Computed values

ZrNiPdZn [F-43m]
functional: r²SCAN
formation energy from the elements: -0.49 eV atom⁻¹

YbZn₂Sb₂ [P3̄m1, #164]
functional: r2SCAN+rVV10
bulk modulus: 55 GPa

Sc₃MgCu₂ [P4/mmm, #123]
functional: r²SCAN
bulk modulus: 71 GPa

SrHgSiS₄ [Ama2, #40]
functional: r2SCAN+rVV10
volume: 23.8 Å³ per atom

Gd₂TeS₂ [P3̄m1, #164]
functional: r2SCAN+rVV10
electron effective mass: 1.60 mₑ

CsPbAlTe₃ [Cmcm, #63]
functional: r2SCAN+rVV10
calculated smallest direct band-gap energy E_g,dir: 1.28 eV
calculated SOC-corrected band gap: 0.79 eV

Sn₃(PO₄)F₃ [R3, #146]
functional: r²SCAN
nearest-neighbour bond length d(P–O): 1.54 Å
nearest-neighbour bond length d(Sn–F): 2.08 Å

TaMnRh6 [P4/mmm]
functional: r²SCAN
Fermi-level DOS including spin-orbit effects: 0.80 per eV per atom
E_coh (SOC): 5.71 eV atom⁻¹

YCo5P3 [Pnma]
functional: r²SCAN
yttrium 4d occupation number per atom: 2.5
centre of gravity of the occupied Y 4d states with respect to the Fermi energy: -3.57 eV
cobalt 3d occupation number per atom: 7.9
centre of gravity of the occupied Co 3d states with respect to the Fermi energy: -2.13 eV
phosphorus 3p occupation number per atom: 3.7
centre of gravity of the occupied P 3p states with respect to the Fermi energy: -5.26 eV

K₂CuRhBr₆ [Fm3̄m, #225]
functional: r2SCAN+rVV10
E above hull: 47 meV atom⁻¹
atomization energy per atom: 3.11 eV atom⁻¹
ρ: 4.55 g/cm3

orthorhombic CsPbBr₃ [Pnma, #62]
functional: r2SCAN shifted to the HSE06 gap with spin–orbit coupling
calculated E_onset − E_g: 0.15 eV
direct absorption onset at α = 10 μm⁻¹: 2.82 eV
optical absorption coefficient for vertical transitions at a wavelength of 589 nm: 2.6 per μm
ideal solar cell efficiency η (thickness L = 0.5 μm, direct absorption): 26.1 %

BaAgBi2 [P4/nmm]
functional: r2SCAN+rVV10
5d-projected local density of states at the Fermi level per eV per barium atom: 0.49
4d-projected local density of states at the Fermi level per eV per silver atom: 0.13
6s-projected local density of states at the Fermi level per eV per bismuth atom: 0.017
6p-projected local density of states at the Fermi level per eV per bismuth atom: 0.82

LaAc3Cr4O12 [Pm]
functional: r2SCAN+U
formation energy from the elements: -3.19 eV atom⁻¹

Co₈MnS₈ [Fm3̄m, #225]
functional: r²SCAN
average on-site plus induced spin moment μ_s per Co: 0.96 Bohr magnetons
average on-site plus induced spin moment μ_s per Mn: 3.66 Bohr magnetons

RbTlCdI₄ [P2₁/m, #11]
functional: r2SCAN+rVV10
cadmium electric field gradient (V_zz): 2.96 ×10²¹ V/m²
electric field gradient asymmetry η at the cadmium nucleus: 0.60

Hf4Mn3Cu [Pmmm]
functional: r²SCAN
local magnetic moment on Cu: -0.06 Bohr magnetons

BaInCr₂O₈ [P3̄, #147]
functional: r²SCAN
average on-site plus induced spin moment μ_s per Cr: 0.50 Bohr magnetons

CsNpVCl₆ [P312, #149]
functional: r2SCAN+U
cesium electric field gradient (V_zz): -5.88 ×10²¹ V/m²
electric field gradient asymmetry η at the cesium nucleus: 0.00
abs(C_Q) for Cs: 0.487 MHz
frequency of the uppermost Cs NQR line: 0.104 MHz
vanadium electric field gradient (V_zz): -0.37 ×10²¹ V/m²
electric field gradient asymmetry η at the vanadium nucleus: 0.00

BaPtIn₂ [Cmcm, #63]
functional: r²SCAN
reflectivity (450 nm): 49 %
reflectivity (550 nm): 51 %
reflectivity (633 nm): 54 %
reflectivity (650 nm): 55 %

Y₂Ni₂Ga [Cmmm, #65]
functional: r²SCAN
formation energy from the elements: -0.53 eV atom⁻¹

FeSn₃ [Cmce, #64]
functional: r²SCAN
formation energy from the elements: 0.16 eV atom⁻¹

K5NaO2Br2 [Amm2]
functional: r2SCAN+rVV10
effective hole mass parallel to a: 1.2 mₑ
c-axis hole mass m_h,c: 2.1 mₑ
hole effective mass along the b axis: 44 mₑ

K₂Ag₂GeS₄ [Fddd, #70]
functional: r²SCAN
germanium electric field gradient (V_zz): -0.97 ×10²¹ V/m²
electric field gradient asymmetry η at the germanium nucleus: 0.48
abs(C_Q) for Ge: 4.61 MHz
frequency of the uppermost Ge NQR line: 0.754 MHz
sulfur electric field gradient (V_zz): 12.9 ×10²¹ V/m²
electric field gradient asymmetry η at the sulfur nucleus: 0.78

Y₂CuGa₂ [P4/mbm, #127]
functional: r²SCAN
reflectivity (450 nm): 44 %
reflectivity (550 nm): 46 %
reflectivity (633 nm): 55 %
reflectivity (650 nm): 56 %